First-principles data

Experimentally, SnO (P4/nmm) has an electron affinity of 3.8 eV (printed film about 4 nm thick, UPS). At the DFT (LDA) level, a 2D slab of romarchite (SnO) (3-layer slab) shows an electron affinity (EA) of 4.0 eV.